Simulation summary

| compound | space group | case | theory | result |
|---|---|---|---|---|
| CoIn2Ni2 | I4mm | - | HSE06 | magnetic moment 0.39 μ_B/atom |
| B2 RhFe | Pm-3m | on the lattice of RhGa | PBEsol | Debye temperature from elastic constants 393.6 K |